Computed values

Calculations on metallic silver [Im-3m, cubic] with AM05 (remark: doubtful: it includes the strain energy of another functional's geometry) yield an energy relative to fcc of 30.23 meV atom⁻¹.

With GFN1-xTB (tight binding), we obtain for body-centered cubic platinum an energy relative to fcc of 2.76 meV atom⁻¹.

Calculations on hcp iridium [P6₃/mmc, hexagonal] with GFN1-xTB (tight binding) yield an energy relative to fcc of 65.96 meV atom⁻¹.

With EAM (force field), we obtain for Ni [Im-3m] an energy relative to fcc of 73.29 meV atom⁻¹.

Calculations on Al [Fm-3m] (started as I4/mmm) with PW91 (remark: doubtful: it includes the strain energy of another functional's geometry) yield an energy relative to fcc of -6.00 meV atom⁻¹.

Calculations on palladium [Im-3m, cubic] with MEAM (force field) yield an energy relative to fcc of 169.5 meV atom⁻¹.

Calculations on bcc calcium metal with MEAM (force field) yield an energy relative to fcc of 26.20 meV atom⁻¹.

Calculations on copper [Im-3m, cubic] with GFN1-xTB (tight binding) yield an energy relative to fcc of 21.00 meV atom⁻¹.